We ran SCAN on ScNiCuAl in F-43m, cubic and found that its formation enthalpy is -0.57 eV atom⁻¹.
We ran DFT-PBEsol on SrLaBiS in R3m and found that its formation enthalpy is -1.51 eV atom⁻¹.
When KTlAgTaSe4 in I222, orthorhombic is calculated with PET-OMAD-S+D3(BJ) (machine-learned potential), the formation enthalpy is -0.60 eV atom⁻¹.
When Hf4O2AsTe in P-6m2, hexagonal is calculated with DFT-HSE06, the formation enthalpy is -1.32 eV atom⁻¹.